Calculations on IrTi3O (Cmcm) (element: O) with r2SCAN, with a core hole yield a site-averaged oxygen 1s XPS binding energy calculated with a core hole of 532.16 eV and a span of 1s XPS binding energies over all oxygen sites of 0.00 eV.